Simulation summary

- Ti2HfBi (P4/mmm): DFT (PBEsol) (remark: without LO-TO splitting) highest optical phonon frequency at Γ 217 1/cm
- orthorhombic Al2BP3 (Imm2), biaxial ε∥ = +0.75%, (001) plane: MACE-MPA-0 (machine-learned potential) atomic volume 17.8 A^3/atom
- Ba2InGaO5 (Ima2): DFT (r2SCAN) (remark: doubtful) low-frequency dielectric constant 16.5
- monoclinic intermetallic TiAg2In (P2/m): DFT (r2SCAN) atomic volume 18.4 A^3/atom
- La2Te3 (R-3c): DFT (PBEsol) atomic volume 39.8 A^3/atom
- tetragonal intermetallic HfCrAg (P4/nmm): DFT (r2SCAN) formation energy per atom 0.12 eV/atom
- trigonal Ca3NbSn2O9 (calcium niobium tin oxide) (P-3m1): HISS (remark: doubtful: the run may have ended in a false, metastable or unconverged electronic or spin state; without LO-TO splitting) highest optical phonon frequency at Γ 905 1/cm
- ScTi3Sb2P2 (P3m1): DFT (PBEsol) (remark: without LO-TO splitting) highest optical phonon frequency at Γ 409 1/cm
- triclinic ordered Ta0.5Nb0.5As0.5P1.5 (P1): hybrid DFT (HSE06) atomic volume 16.3 A^3/atom
- orthorhombic Ag2ZnSiS2Se2 (Fmm2), constrained to the Ag2ZnGeS2Se2 lattice: r2SCAN+rVV10 computed E_gap 0.85 eV
- In2Ga2PSb3 (Cm), at 4.5 GPa: hybrid DFT (HSE06) computed lowest direct bandgap 1.085 eV
- CsCu2BiCl6 (R-3), -3% uniaxial strain along [0001]: DFT (LDA) strain energy Es 0.906 meV atom⁻¹, uniaxial normal stress (compression negative) -0.288 GPa
- trigonal Nb5TiCN5 (P3m1): hybrid DFT (HSE06) (remark: doubtful: it includes the strain energy of another functional's geometry) formation energy per atom -1.15 eV/atom
- TaNb3N4 (Cm): DFT (PBEsol) (remark: doubtful: two programs disagree under PBEsol) formation energy per atom -1.30 eV/atom
- orthorhombic Ge2N2O (Cmc21): DFT (PBEsol) ΘD (elastic) 497.8 K
- orthorhombic intermetallic Ca6Mg3AgAu2 (Cmmm): hybrid DFT (HSE06) DOS near EF (about ±0.4 eV) 0.630 states/eV per atom, Ca2MgAu–Ca2MgAg mixing energy (P4/mmm endmembers as reference) -0.295 meV atom⁻¹
- tetragonal Li2TlSbO4 (I-42m), constrained to the Li2TlAsO4 lattice: r2SCAN+D4 (remark: without LO-TO splitting) highest optical phonon frequency at Γ 722 1/cm
- orthorhombic Zr4CN (Cmmm), biaxial ε∥ = +2%, (010) plane: TM atomic volume 17.0 A^3/atom
- SiS2 (P3221): DFT (PBEsol) frequency of the lowest Γ-point optical mode (negative values denote imaginary frequencies) 57.62 1/cm, mean electronic dielectric constant ε∞ 6.264, isotropically averaged refractive index n(λ → ∞) 2.503, optical anisotropy Δn (ne − no) 0.165
- cubic Ba2ScAuO6 (barium scandium gold oxide) (Fm-3m): MACE-MPA-0 (machine-learned potential) frequency of the lowest Γ-point optical mode (negative values denote imaginary frequencies) 102.9 1/cm
- monoclinic CuGa2S3Br (Cm): PET-MAD-S 1.6 (machine-learned potential) atomic volume 21.6 A^3/atom
- rhombohedral ordered Al0.5Ga0.5 (R-3m): DFT (r2SCAN) phonon-limited basal-plane resistivity at room temperature 5.479 μΩ-cm, c-axis ρe-ph at room temperature 4.759 μΩ-cm, electron-phonon mass enhancement parameter λ 0.820, mean free path of electrons at room temperature 10.27 nm
- trigonal NbReSeTe3 (P3m1): hybrid DFT (HSE06) (remark: doubtful: it includes the strain energy of another functional's geometry) formation energy per atom -0.34 eV/atom
- trigonal BaCa2Br6 (barium calcium bromide) (P-31m): DFT (PBEsol) (remark: doubtful) mh* (harmonic average over directions) 1.588 mₑ
- orthorhombic intermetallic MgHfAg4 (Cmmm): DFT (PBEsol) formation energy per atom -0.14 eV/atom
- MnRuP4 (P2/m): hybrid DFT (HSE06) magnetization M 0.17 μ_B/atom
- BaSrZn4 (Immm): SG4 computed E_gap 0.00 eV
- orthorhombic intermetallic Ti2CuAl (Pmmm): PET-OMAD-S (machine-learned potential) incompressibility 114 GPa
- tetragonal ordered CdSn0.5Ge0.5P2 (I-4), biaxial ε∥ = +3.6%, (100) plane: OFR2 strain energy Es 16.68 meV atom⁻¹, mean in-plane stress σ∥ (positive = tensile) 3.001 GPa
- hexagonal intermetallic MgRhGa (P-62m): PET-MAD-S 1.6 (machine-learned potential) Voigt–Reuss–Hill shear modulus 30.15 GPa, Young's modulus (Voigt–Reuss–Hill average) 82.81 GPa, C11 144.4 GPa, C12 87.87 GPa, C13 99.71 GPa, C33 118.5 GPa
- Y4CNS2 (P2/m): LAK DOS near EF (about ±0.2 eV) 0.226 states/eV per atom
- tetragonal intermetallic PdCuSn4 (P4/mmm): WC DOS near EF (about ±0.4 eV) 0.417 states/eV per atom